free-standing (111) slab of polar orthorhombic (Pca21) Hf₀.₅Zr₀.₅O₂ with 10 cation layers, c-axis polarization, alternating hafnium and zirconium planes, uptake of 1 OH⁻ per 45 Å² on the positive face and as many H⁺ on the negative face | r²SCAN+rVV10 (remark: not checked against measurements) | mean bond length in cation layer 7 (counted from the polarization's positive face) 2.140 Å | mean bond length in cation layer 8 (counted from the polarization's positive face) 2.139 Å | mean bond length in cation layer 9 (counted from the polarization's positive face) 2.139 Å | mean bond length in cation layer 10 (counted from the polarization's positive face) 2.119 Å